DFT results

Within HSE06 (partly with r²SCAN force constants) + T-matrix, C on O's site in rutile SnO2 [P42/mnm] (charge +4, C relaxed off the site, like an interstitial beside a vacancy) (remark: not checked against measurements; the defect's scattering is probably a little low; a charged defect's resonance can depend on the cell's size; rough, as a distortion around the defect is nearly unstable) is found to have a ν$_{res}$, lowest resonant scattering frequency of phonons, sharp or broad, from phase shifts of 2.1 THz.
Within r²SCAN+rVV10, a sodium adatom on molybdenum (110) is found to have a d$_{min}$(adatom–Mo) at the lowest-energy adsorption site of 3.20 Å, a Δz from the clean surface's topmost atom, at the most stable binding site of 2.78 Å, an atoms-in-molecules (AIM) charge at the lowest-energy site of 0.81 e and an adatom local spin magnetic moment, magnitude, by Hirshfeld analysis at the energetically most favourable site of 0.00 μ_B.
Within HISS, the (Ga$_{\mathrm{Zn}}$ + W$_{\mathrm{In}}$) complex in ZnGaInO$_{4}$ [P2/m, #10] (ordered cation arrangement, at the In site with 6 O nearest neighbours, mean distance 2.19 Å, net magnetization 1 μB in charge state +3 and 2 μB in charge state +2) (remark: the pair isn't bound at some charges; this method missed its lab check) is found to have a transition level ε(3+/2+) measured from the VBM of 2.77 eV and a transition level ε(3+/2+) measured down from the CBM of 1.28 eV.
Within r²SCAN with HSE06 band edges, Ta$_{\mathrm{i}}$ in zinc-blende ZnS (remark: a lower state may be missing; spin-orbit coupling matters here, and is left out; less sure for a partly filled d or f shell; an unsure finite-size correction; the host's gap may be too narrow) is found to have a transition level ε(3+/2+) measured from the VBM of 0.72 eV and a transition level ε(3+/2+) measured down from the CBM of 2.66 eV.
The band of the bend of OH bonded to Si (one mode per cell) at the reacting site after the step O-SiMe3* + GaMe3 → O-GaMe2* + SiMe4 (earlier: SiMe3(NMe2) binds at O-H and loses NMe2 as HNMe2) on SiO$_{2}$(101) (α-cristobalite, 4.9 single silanols/nm²) (1.6 nm² surface cell) was studied in r²SCAN+rVV10 (remark: such values missed their lab check in r2SCAN+rVV10; the product may have lower forms), where its ω$_{harm}$ equals 1007 cm⁻¹ and its harmonic wavenumber with deuterium substituted for hydrogen equals 773 cm⁻¹.
The (Y$_{\mathrm{La}}$ + O$_{\mathrm{i}}$) complex in hexagonal La$_{2}$O$_{3}$ [P$\bar{3}$m1, #164] (charge-state-specific ground-state geometry) was studied in HSE (remark: it may have changed its form; not checked against measurements), where its (+2/0) charge transition level above the VBM at -2% biaxial strain in the (001) plane equals 0.918 eV.
Within r²SCAN, Hf on Ge's site next to Si on Ge's site in alpha-quartz GeO2 [P3121] (charge 0, C1 symmetry, local vibrational mode: the 2nd highest of 9, mainly a stretch of O-Si) (remark: its lab check passed, but had no case like this; may lie within the host's longitudinal optical band) is found to have a harmonic vibrational wavenumber of 1024 cm⁻¹ and a harmonic LVM frequency ω with ³⁰Si instead of ²⁸Si as the defect Si atom of 1020 cm⁻¹.
Within HSE, the (Cu$_{\mathrm{Zn}}$ + Si$_{\mathrm{Zn}}$) complex in wurtzite ZnO [P6$_{3}$mc, #186] (charge-state-specific ground-state geometry) (remark: a doubtful electronic state; it may have changed its form; not checked against measurements) is found to have an E$_{form}$(ε$_{biax}$ = -2%) − E$_{form}$(ε$_{biax}$ = 0), (001) plane, q = +2, E$_{F}$ = E$_{V}$ of 78 meV.